Computed values

| compound | symmetry | case | functional | result |
|---|---|---|---|---|
| YbMn2Si2 | I4/mmm | single Mn ↔ Si site swap, charge: 0 | r2SCAN | ΔE for site exchange of a nearby atom pair 2.44 eV |
| Cd2GeP4 | Pnma | P vacancy, site 4c at 0.1 0.25 0.96 | DD-RSH-CAM | trap level Et − Ev (+/0) 0.65 eV; trap depth Ec − Et (+/0) 0.61 eV; trap level Et − Ev (0/−) 0.69 eV; trap depth Ec − Et (0/−) 0.57 eV; trap level Et − Ev (−/2−) 1.07 eV; trap depth Ec − Et (−/2−) 0.19 eV |